Calculated properties

When rhombohedral potassium yttrium tetrafluoride (KYF₄) [No. 166] (+3% shear strain between [0001] and [1-100]) is calculated with LDA, the theoretical minimum direct band gap is 7.231 eV.
We ran PET-OMAD-S (machine-learned potential) on orthorhombic intermetallic PtPdZn₂ [No. 47] (+2% biaxial strain in the (001) plane, other dimensions held) and found that its energy difference ΔE with respect to the unstrained lattice is 12.34 meV atom⁻¹ and its ⟨σ∥⟩ (tension positive) is 6.806 GPa.
When corundum vanadium(III) oxide (+1.2% uniaxial strain along [0001]) is calculated with r²SCAN+rVV10, the theoretical band gap is 0.00 eV. When unstrained V2O3 (phase not stated) is measured, the band gap is 0.66 eV (low-temperature insulating phase).
We ran PET-OMat-S (machine-learned potential) on cubic hafnium nickel germanide (Hf₄Ni₇Ge₆) [No. 229] and found that its aggregate compressional wave velocity VP is 4.703 km/s, its shear sound speed (polycrystalline) is 2.275 km/s and its Debye temperature from elastic constants is 312.2 K.
When YGaAlN3 [Cm] (-1.5% uniaxial strain along [100]) is calculated with PBE, the longest Ga bond length in the first coordination shell is 2.011 angstrom and the mean transverse strain ε_trans is 0.524 %.
We ran PBE+U on hexagonal Cu₂SbNi₃O₈ [No. 186] and found that its lattice constant a is 5.949 angstrom and its c-axis length is 9.902 angstrom.
We ran PBE on rhombohedral cobalt nickel oxide (CoNiO₂) [No. 166] (-1.2% biaxial strain in the (0001) plane) and found that its volume per atom is 9.2 Å3/atom.
We ran PBEsol on hexagonal iron monoantimonide (FeSb) [No. 194] (spins alternating (10-10) planes) and found that its volume per atom is 16.9 Å3/atom.
We ran Stillinger-Weber (force field) on 4H-zinc sulphide (-0.75% biaxial strain in the (0001) plane) and found that its minimum optical phonon frequency ω_min at the Γ point (imaginary modes negative) is 56.27 cm^-1.
We ran PBE+U on RbCdFeF6 [Imma] and found that its volume per atom is 17.6 Å3/atom.
When trigonal tantalum gallium silicide (TaGaSi) [No. 153] is calculated with PET-OMat-S (machine-learned potential), the minimum optical phonon frequency ω_min at the Γ point (imaginary modes negative) is 85.93 cm^-1.
When rhombohedral iron indium oxide (Fe₃InO₆) [No. 146] (on the lattice of Fe3GaO6) is calculated with PBE, the magnetic moment per atom is 0.50 μB per atom.